Simulation summary

formula	symmetry	case	method	remark	result
CaPbHf2O6	Imm2	+1% biaxial strain in the (100) plane	DFT-PBEsol	-	atomic volume 13.4 Å³ per atom
Co9Ta2Ti	P-3m1, trigonal	-	DFT (r2SCAN)	-	atomic volume 11.5 Å³ per atom
PtSr2Zn3	R-3m, rhombohedral	-	WC	doubtful: it includes the strain energy of another functional's geometry	formation enthalpy -0.40 eV/atom
Cd3SeSnTe3	R3m, rhombohedral	-	PET-OMAD-S (machine-learned potential)	without LO-TO splitting	highest optical phonon frequency at Γ 163 1/cm
chalcopyrite-ordered As2GaIn	-	-	PET-OMAD-S (machine-learned potential)	-	formation enthalpy -0.25 eV/atom
Al3Ga5Se7Te	P3m1, trigonal	-	r2SCAN+D3(BJ)	-	softest optical mode frequency at q = 0 (negative if unstable) 12.36 1/cm
C3NbTiW	P3m1, trigonal	-	SevenNet-l3i5 (machine-learned potential)	-	atomic volume 10.7 Å³ per atom
AlPS4	I-4, tetragonal	-	DFT (LDA)	-	electron effective mass m* 0.88 m_0
InN4Sc2Y	Pmmm, orthorhombic	-	PET-OMat-S (machine-learned potential)	-	softest optical mode frequency at q = 0 (negative if unstable) 109.9 1/cm
BiNaO6Sc2	R3, rhombohedral	4 GPa	optPBE-vdW	-	softest optical mode frequency at q = 0 (negative if unstable) 150.5 1/cm
BaINSr	P-3m1, trigonal	-	vdW-DF-cx	-	softest optical mode frequency at q = 0 (negative if unstable) 38.45 1/cm
Sb2Se2Te	R-3m	at 1.5 GPa	HSE03	-	computed smallest valence-to-conduction band gap at the same k-point 0.483 eV
Ba3HfO9Sn2	P-3m1, trigonal	-	TASK	-	computed energy band gap 4.19 eV
NbCu2Ag	P4/mmm	-	DFT (LDA)	-	formation enthalpy 0.10 eV/atom
Cd4HgSe5	I-4, tetragonal	-	DFT-PBEsol	-	elastic modulus C33 63.32 GPa; elastic modulus C44 22.30 GPa; Poisson's ratio (Hill) 0.366; longitudinal acoustic velocity (polycrystalline average) 3.428 km s⁻¹; transverse elastic wave velocity in the polycrystal 1.574 km s⁻¹; ΘD (elastic) 173.4 K
HgMg3S6Zn2	P3m1, trigonal	-	PET-OMat-S (machine-learned potential)	-	atomic volume 22.7 Å³ per atom